α-cristobalite SiO2(101) with 4.9 Q³ silanols/nm², C atom (in C13H17HfO; bonded to 3 C and Hf; one of 2 alike) of the adsorbed product of the step O-H* + Hf(MeCp)2Me(OMe) → O-Hf(MeCp)2(OMe)* + CH4, coverage 0.61 × 10¹⁴ cm⁻² by HSE06 ΔSCF on r2SCAN+rVV10 geometries (remark: its lab check passed, but had no case like this; the product may have lower forms) => C 1s core-electron binding energy (CEBE) from the adsorbate-free substrate's vacuum level on a scale anchored to one measured line 290.36 eV